Simulation summary

Crystal & Symmetry & Functional & ΔH$_f$ [eV per atom] \\
\hline
cesium lithium sulfate (CsLiSO$_4$) & F$\bar{4}$3m & PBEsol & -1.98 \\
Fe$_3$CoB$_4$ & Pmm2 & r²SCAN & -0.26 \\
Cr$_2$Ni$_3$B$_6$ & Amm2 & r²SCAN & -0.28 \\
PtTh$_2$F$_2$ & P$\bar{3}$m1 & r2SCAN+rVV10 & -2.61 \\
Li$_4$MnFe$_3$O$_8$ & C2/m & r2SCAN+U & -1.97 \\
Sr$_2$GeN$_2$ & Cmce & r2SCAN+rVV10 & -0.87 \\
Ag$_2$FeF$_6$ & P2$_1$ & r2SCAN+U & -1.85 \\
CeLu & R-3m & r²SCAN & 0.04 \\